Simulation summary

When sodium yttrium oxide (NaYO₂) (C2/c) is calculated with DFT (r2SCAN), the shear modulus is 65 GPa and the Young's modulus is 161 GPa.

We ran DFT (r2SCAN) on BaRh2Ge2 (I4/mmm) and found that its shear modulus is 43 GPa and its Young's modulus is 108 GPa.